compound  symmetry  method  result
MgZn2S3  Cmc21, no. 36  hybrid DFT (HSE06)  valence band complexity factor Nv*K* from HSE06 1.4; smallest eigenvalue of the HSE06 hole effective mass tensor 1.32 mₑ; HSE06 hole effective mass along the heaviest direction 1.52 mₑ; smallest HSE06-calculated vertical energy distance from the hole band to the next band near the VB edge 0.01 eV; assured HSE06 complexity factor for holes 1.4; assured valence-band density of states effective mass at the HSE06 level 1.73 mₑ
Ca2PbO4  Pbam  DD-r2SCANH with spin-orbit coupling  offset of the lowest direct gap above the band gap computed with DD-r²SCANH 0.28 eV